We ran HSE06-D3(BJ)//r2SCAN+rVV10 on the reaction O-H* + AlEt3 → O-AlEt2* + C2H6 (first ligand exchange) on α-cristobalite SiO₂(101) surface with a single-silanol density of 4.9 nm⁻² (slab model with a 1.63 nm² lateral cell) (remark: not checked against measurements) and found that its E_ads before reaction (negative = bound) is -1.36 eV, its reaction energy from separated reactants to separated products is -2.13 eV, its reaction energy at the most stable site found, from separated reactants to separated products is -2.80 eV, its pre-desorption reaction energy, from separated reactants to adsorbed products is -2.52 eV and its ΔE_des of the gaseous product is 0.38 eV.
When the reaction AsH2C(CH3)3(g) → AsHC(CH3)3* + H* (dissociative adsorption) at two neighbouring atoms of a step's edge (bare Si and bare Si) on otherwise H-terminated Si(001)-(2×1) with nonrebonded SB steps (slab model with a 4.73 nm² lateral cell) is calculated with rev-vdW-DF2//r2SCAN+rVV10 (remark: not checked against measurements), the E_ads before reaction (negative = bound) is -1.14 eV and the energy change on going from the separated reactants to the product is -2.50 eV.
We ran ωB97M-V//r2SCAN+rVV10 on the reaction Si3H8(g) → SiH(SiH3)2* + H* (dissociative adsorption; SiH(SiH3)2 goes to the Ge atom and H to the Si atom) at the two atoms of one dimer (bare Si and bare Ge) on otherwise hydrogen-terminated Si(001) 2x1 surface (slab model with a 2.36 nm² lateral cell) (remark: not checked against measurements) and found that its E_ads before reaction (negative = bound) is -0.76 eV and its energy change on going from the separated reactants to the product is -2.61 eV.